crystal & space group & case & theory & calculated smallest direct gap [eV] \\
\hline
ZrTlLiF$_6$ & P312 & +3% biaxial strain in the (0001) plane, other dimensions held & HSE & 7.048 \\
Al$_2$S$_2$Se & I4$_1$md & on the lattice of Ga2S2Se & optB88-vdW & 3.104 \\